Calculated properties

binary-encounter-Bethe (BEB) theory on Hartree-Fock orbitals with an ωB97M-V threshold gives gaseous [InI3]2 (name: indium triiodide dimer) (remark: not checked against measurements) a total cross section for ionization by electron impact at 70 eV of 35.3 Å², a total cross section for ionization by electron impact at 100 eV of 32.7 Å², a total cross section for ionization by electron impact at 200 eV of 24.4 Å², a total cross section for ionization by electron impact at 500 eV of 13.9 Å² and a total cross section for ionization by electron impact at 1000 eV of 8.32 Å².

binary-encounter-Bethe (BEB) theory on Hartree-Fock orbitals with an ωB97M-V threshold predicts that gaseous Ti(SiCl3)Cl3 (name: trichloro(trichlorosilyl)titanium) (remark: not checked against measurements; Hartree-Fock's electronic state may differ from DFT's) has a total cross section for ionization by electron impact at 70 eV of 22.7 Å², a total cross section for ionization by electron impact at 100 eV of 22.0 Å², a total cross section for ionization by electron impact at 200 eV of 17.3 Å², a total cross section for ionization by electron impact at 500 eV of 10.0 Å² and a total cross section for ionization by electron impact at 1000 eV of 6.03 Å².

binary-encounter-Bethe (BEB) theory on Hartree-Fock orbitals with an ωB97M-V threshold predicts that gaseous HfO2 (name: hafnium dioxide) (remark: not checked against measurements; Hartree-Fock's electronic state may differ from DFT's) has a total cross section for ionization by electron impact at 70 eV of 8.05 Å², a total cross section for ionization by electron impact at 100 eV of 8.01 Å², a total cross section for ionization by electron impact at 200 eV of 6.64 Å², a total cross section for ionization by electron impact at 500 eV of 4.05 Å² and a total cross section for ionization by electron impact at 1000 eV of 2.50 Å².

binary-encounter-Bethe (BEB) theory on Hartree-Fock orbitals with an ωB97M-V threshold gives gaseous SiMe3(acac) (name: (acetylacetonato)trimethylsilane) (remark: not checked against measurements) a total cross section for ionization by electron impact at 70 eV of 24.5 Å², a total cross section for ionization by electron impact at 100 eV of 24.2 Å², a total cross section for ionization by electron impact at 200 eV of 19.6 Å², a total cross section for ionization by electron impact at 500 eV of 11.6 Å² and a total cross section for ionization by electron impact at 1000 eV of 7.08 Å².

binary-encounter-Bethe (BEB) theory on Hartree-Fock orbitals with an ωB97M-V threshold predicts that gaseous Se(SiH3)Cl (name: chloro(silyl)selenium) (remark: not checked against measurements) has a total cross section for ionization by electron impact at 70 eV of 11.4 Å², a total cross section for ionization by electron impact at 100 eV of 10.7 Å², a total cross section for ionization by electron impact at 200 eV of 7.97 Å², a total cross section for ionization by electron impact at 500 eV of 4.44 Å² and a total cross section for ionization by electron impact at 1000 eV of 2.64 Å².

binary-encounter-Bethe (BEB) theory on Hartree-Fock orbitals with an ωB97M-V threshold gives gaseous GaEt3 (name: triethylgallium (TEGa)) (remark: not checked against measurements) a total cross section for ionization by electron impact at 70 eV of 20.3 Å², a total cross section for ionization by electron impact at 100 eV of 19.7 Å², a total cross section for ionization by electron impact at 200 eV of 15.6 Å², a total cross section for ionization by electron impact at 500 eV of 9.29 Å² and a total cross section for ionization by electron impact at 1000 eV of 5.70 Å².

binary-encounter-Bethe (BEB) theory on Hartree-Fock orbitals with an ωB97M-V threshold predicts that gaseous Si(GeH3)(OMe)3 (name: (germyl)trimethoxysilane) (remark: not checked against measurements) has a total cross section for ionization by electron impact at 70 eV of 18.9 Å², a total cross section for ionization by electron impact at 100 eV of 18.7 Å², a total cross section for ionization by electron impact at 200 eV of 15.2 Å², a total cross section for ionization by electron impact at 500 eV of 9.04 Å² and a total cross section for ionization by electron impact at 1000 eV of 5.51 Å².

binary-encounter-Bethe (BEB) theory on Hartree-Fock orbitals with an ωB97M-V threshold predicts that gaseous GaMe3(OH2) (name: aquatrimethylgallium) (remark: not checked against measurements) has a total cross section for ionization by electron impact at 70 eV of 14.6 Å², a total cross section for ionization by electron impact at 100 eV of 14.3 Å², a total cross section for ionization by electron impact at 200 eV of 11.5 Å², a total cross section for ionization by electron impact at 500 eV of 6.95 Å² and a total cross section for ionization by electron impact at 1000 eV of 4.31 Å².

binary-encounter-Bethe (BEB) theory on Hartree-Fock orbitals with an ωB97M-V threshold predicts that gaseous MoCl(CO)2 (name: dicarbonylchloromolybdenum) (remark: not checked against measurements; Hartree-Fock's electronic state may differ from DFT's; a ground state's spin is unsure) has a total cross section for ionization by electron impact at 70 eV of 12.6 Å², a total cross section for ionization by electron impact at 100 eV of 12.6 Å², a total cross section for ionization by electron impact at 200 eV of 10.3 Å², a total cross section for ionization by electron impact at 500 eV of 6.26 Å² and a total cross section for ionization by electron impact at 1000 eV of 3.85 Å².

binary-encounter-Bethe (BEB) theory on Hartree-Fock orbitals with an ωB97M-V threshold gives gaseous TeI2 (name: tellurium diiodide) (remark: not checked against measurements) a total cross section for ionization by electron impact at 70 eV of 15.2 Å², a total cross section for ionization by electron impact at 100 eV of 13.7 Å², a total cross section for ionization by electron impact at 200 eV of 9.80 Å², a total cross section for ionization by electron impact at 500 eV of 5.31 Å² and a total cross section for ionization by electron impact at 1000 eV of 3.11 Å².

binary-encounter-Bethe (BEB) theory on Hartree-Fock orbitals with an ωB97M-V threshold gives gaseous ScH(vinyl)2 (name: hydridodivinylscandium) (remark: not checked against measurements; Hartree-Fock's electronic state may differ from DFT's) a total cross section for ionization by electron impact at 70 eV of 13.8 Å², a total cross section for ionization by electron impact at 100 eV of 13.3 Å², a total cross section for ionization by electron impact at 200 eV of 10.4 Å², a total cross section for ionization by electron impact at 500 eV of 6.04 Å² and a total cross section for ionization by electron impact at 1000 eV of 3.65 Å².

binary-encounter-Bethe (BEB) theory on Hartree-Fock orbitals with an ωB97M-V threshold predicts that gaseous InMe3(OMe2) (name: (dimethyl ether)trimethylindium) (remark: not checked against measurements) has a total cross section for ionization by electron impact at 70 eV of 20.6 Å², a total cross section for ionization by electron impact at 100 eV of 20.2 Å², a total cross section for ionization by electron impact at 200 eV of 16.3 Å², a total cross section for ionization by electron impact at 500 eV of 9.75 Å² and a total cross section for ionization by electron impact at 1000 eV of 5.97 Å².

binary-encounter-Bethe (BEB) theory on Hartree-Fock orbitals with an ωB97M-V threshold predicts that gaseous ZnS (name: zinc monosulfide) (remark: not checked against measurements) has a total cross section for ionization by electron impact at 70 eV of 8.06 Å², a total cross section for ionization by electron impact at 100 eV of 7.46 Å², a total cross section for ionization by electron impact at 200 eV of 5.73 Å², a total cross section for ionization by electron impact at 500 eV of 3.47 Å² and a total cross section for ionization by electron impact at 1000 eV of 2.17 Å².

binary-encounter-Bethe (BEB) theory on Hartree-Fock orbitals with an ωB97M-V threshold predicts that gaseous ReCl (name: rhenium monochloride) (remark: not checked against measurements; its ionization threshold is unsure; Hartree-Fock's electronic state may differ from DFT's; a ground state's spin is unsure) has a total cross section for ionization by electron impact at 70 eV of 8.41 Å², a total cross section for ionization by electron impact at 100 eV of 8.01 Å², a total cross section for ionization by electron impact at 200 eV of 6.22 Å², a total cross section for ionization by electron impact at 500 eV of 3.62 Å² and a total cross section for ionization by electron impact at 1000 eV of 2.19 Å².

binary-encounter-Bethe (BEB) theory on Hartree-Fock orbitals with an ωB97M-V threshold predicts that gaseous Pd(OAc) (name: (acetato)palladium) (remark: not checked against measurements; its ionization threshold is unsure; Hartree-Fock's electronic state may differ from DFT's) has a total cross section for ionization by electron impact at 70 eV of 12.4 Å², a total cross section for ionization by electron impact at 100 eV of 12.6 Å², a total cross section for ionization by electron impact at 200 eV of 10.7 Å², a total cross section for ionization by electron impact at 500 eV of 6.67 Å² and a total cross section for ionization by electron impact at 1000 eV of 4.14 Å².

binary-encounter-Bethe (BEB) theory on Hartree-Fock orbitals with an ωB97M-V threshold gives gaseous IrO2H2 (name: dihydridodioxoiridium) (remark: not checked against measurements; its ionization threshold is unsure; Hartree-Fock's electronic state may differ from DFT's) a total cross section for ionization by electron impact at 70 eV of 7.44 Å², a total cross section for ionization by electron impact at 100 eV of 7.62 Å², a total cross section for ionization by electron impact at 200 eV of 6.54 Å², a total cross section for ionization by electron impact at 500 eV of 4.10 Å² and a total cross section for ionization by electron impact at 1000 eV of 2.56 Å².

binary-encounter-Bethe (BEB) theory on Hartree-Fock orbitals with an ωB97M-V threshold predicts that gaseous W(CO)4 (name: tetracarbonyltungsten) (remark: not checked against measurements; Hartree-Fock's electronic state may differ from DFT's) has a total cross section for ionization by electron impact at 70 eV of 16.1 Å², a total cross section for ionization by electron impact at 100 eV of 16.2 Å², a total cross section for ionization by electron impact at 200 eV of 13.5 Å², a total cross section for ionization by electron impact at 500 eV of 8.29 Å² and a total cross section for ionization by electron impact at 1000 eV of 5.12 Å².

binary-encounter-Bethe (BEB) theory on Hartree-Fock orbitals with an ωB97M-V threshold predicts that gaseous SiCl3(Me-amd) (name: trichloro(N,N'-dimethylacetamidinato)silane) (remark: not checked against measurements) has a total cross section for ionization by electron impact at 70 eV of 25.0 Å², a total cross section for ionization by electron impact at 100 eV of 24.4 Å², a total cross section for ionization by electron impact at 200 eV of 19.3 Å², a total cross section for ionization by electron impact at 500 eV of 11.2 Å² and a total cross section for ionization by electron impact at 1000 eV of 6.79 Å².

binary-encounter-Bethe (BEB) theory on Hartree-Fock orbitals with an ωB97M-V threshold gives gaseous LaCl2(OiPr) (name: dichloro(isopropoxo)lanthanum) (remark: not checked against measurements; Hartree-Fock's electronic state may differ from DFT's) a total cross section for ionization by electron impact at 70 eV of 20.5 Å², a total cross section for ionization by electron impact at 100 eV of 19.9 Å², a total cross section for ionization by electron impact at 200 eV of 15.8 Å², a total cross section for ionization by electron impact at 500 eV of 9.23 Å² and a total cross section for ionization by electron impact at 1000 eV of 5.58 Å².

binary-encounter-Bethe (BEB) theory on Hartree-Fock orbitals with an ωB97M-V threshold gives gaseous Ir(OAc)3 (name: tris(acetato)iridium) (remark: not checked against measurements; Hartree-Fock's electronic state may differ from DFT's) a total cross section for ionization by electron impact at 70 eV of 24.8 Å², a total cross section for ionization by electron impact at 100 eV of 25.3 Å², a total cross section for ionization by electron impact at 200 eV of 21.5 Å², a total cross section for ionization by electron impact at 500 eV of 13.3 Å² and a total cross section for ionization by electron impact at 1000 eV of 8.26 Å².

binary-encounter-Bethe (BEB) theory on Hartree-Fock orbitals with an ωB97M-V threshold gives gaseous Si(NH2)(NMe2) (name: amido(dimethylamido)silicon) (remark: not checked against measurements) a total cross section for ionization by electron impact at 70 eV of 13.5 Å², a total cross section for ionization by electron impact at 100 eV of 13.0 Å², a total cross section for ionization by electron impact at 200 eV of 10.2 Å², a total cross section for ionization by electron impact at 500 eV of 5.94 Å² and a total cross section for ionization by electron impact at 1000 eV of 3.59 Å².

binary-encounter-Bethe (BEB) theory on Hartree-Fock orbitals with an ωB97M-V threshold gives gaseous RuOBr3 (name: tribromooxoruthenium) (remark: not checked against measurements; Hartree-Fock's electronic state may differ from DFT's) a total cross section for ionization by electron impact at 70 eV of 16.3 Å², a total cross section for ionization by electron impact at 100 eV of 15.7 Å², a total cross section for ionization by electron impact at 200 eV of 12.4 Å², a total cross section for ionization by electron impact at 500 eV of 7.23 Å² and a total cross section for ionization by electron impact at 1000 eV of 4.38 Å².

binary-encounter-Bethe (BEB) theory on Hartree-Fock orbitals with an ωB97M-V threshold predicts that gaseous IrMeCl (name: chloro(methyl)iridium) (remark: not checked against measurements; its ionization threshold is unsure; Hartree-Fock's electronic state may differ from DFT's; a ground state's spin is unsure) has a total cross section for ionization by electron impact at 70 eV of 12.0 Å², a total cross section for ionization by electron impact at 100 eV of 11.7 Å², a total cross section for ionization by electron impact at 200 eV of 9.27 Å², a total cross section for ionization by electron impact at 500 eV of 5.46 Å² and a total cross section for ionization by electron impact at 1000 eV of 3.31 Å².

binary-encounter-Bethe (BEB) theory on Hartree-Fock orbitals with an ωB97M-V threshold gives gaseous Zr(OMe)4(NH3) (name: amminetetramethoxozirconium) (remark: not checked against measurements; Hartree-Fock's electronic state may differ from DFT's) a total cross section for ionization by electron impact at 70 eV of 24.8 Å², a total cross section for ionization by electron impact at 100 eV of 24.8 Å², a total cross section for ionization by electron impact at 200 eV of 20.5 Å², a total cross section for ionization by electron impact at 500 eV of 12.4 Å² and a total cross section for ionization by electron impact at 1000 eV of 7.61 Å².